isolated slab with 6 metal-atom layers built from bulk P42/nmc HfO$_{2}$ in the (001) orientation, indexed on a 3.6 × 3.6 × 5.2 Å cell, 1×2 cell, bare by r2SCAN+rVV10 (remark: not checked against measurements; it may have no barrier to the lower form; only metastable) → average cation Bader charge in cation layer 1 from the surface (averaged over both surfaces) 2.59 e, average cation Bader charge in cation layer 2 from the surface (averaged over both surfaces) 2.65 e, average cation Bader charge in cation layer 3 from the surface (averaged over both surfaces) 2.66 e
a free-standing (010) film of 6 cation layers cut from polar orthorhombic (Pca21) ZrO2, polar axis c, at +3% biaxial strain, bare by r2SCAN+rVV10 (remark: not checked against measurements; it may have no barrier to the lower form; only metastable) → average cation Bader charge in cation layer 1 from the surface (averaged over both surfaces) 2.58 e, average cation Bader charge in cation layer 2 from the surface (averaged over both surfaces) 2.66 e, average cation Bader charge in cation layer 3 from the surface (averaged over both surfaces) 2.68 e
Pca2_1 Hf$_{0.5}$Zr$_{0.5}$O$_{2}$ (001) slab in vacuum (6 cation layers), polar axis c, Hf and Zr in alternate planes, with 1 × (NH2⁻ added on the positive face and H⁺ added on the negative face) per 26 Å² cell by r2SCAN+rVV10 (remark: not checked against measurements) → average Bader charge on the cations of cation plane 1, counting from the surface with positive polarization charge 2.61 e, average Bader charge on the cations of cation plane 2, counting from the surface with positive polarization charge 2.67 e, average Bader charge on the cations of cation plane 3, counting from the surface with positive polarization charge 2.67 e, average Bader charge on the cations of cation plane 4, counting from the surface with positive polarization charge 2.67 e, average Bader charge on the cations of cation plane 5, counting from the surface with positive polarization charge 2.67 e, average Bader charge on the cations of cation plane 6, counting from the surface with positive polarization charge 2.62 e